DFT results

We ran r2SCAN+rVV10 on Mo3 Rb1 Se3 (P6₃/m, no. 176) and found that its shear modulus is 23 GPa and its Young's modulus is 57 GPa. When Nb2VS4 (Pbcm) is calculated with r2SCAN+rVV10, the formation enthalpy is -1.39 eV per atom. When In2 Pt1 Zr2 (I4₁/amd, no. 141) is calculated with r2SCAN, the mass density is 9.07 g/cc, the cohesive energy of the solid is 5.03 eV per atom and the DOS(EF) is 0.442 per eV per atom. We ran r2SCAN on Ga7 Ge2 (Fmm2, no. 42) and found that its mass density is 5.75 g/cc, its decomposition energy (negative if stable) is 41 meV per atom, its cohesive energy of the solid is 3.03 eV per atom and its DOS(EF) is 0.16 per eV per atom. When MgCdGe2P4 (P2221) is calculated with HSE06, the formation enthalpy is -0.27 eV per atom. We ran r2SCAN on Ba3 Li1 Nb4 O15 Ru1 (Pmc2₁, no. 26) (remark: the magnetic order is undecided) and found that its magnetic moment is 0.04 Bohr magnetons per atom. When a Cu1 Ir7 Th4(011̄5) slab (R3̄m, no. 166) is calculated with r2SCAN (remark: perhaps lowered by a distortion), the E_surf is 1.75 J m-2. We ran r2SCAN on a C1 Mn6 N1 Zn2(001) slab (P4/mmm, no. 123) and found that its E_surf is 1.34 J m-2.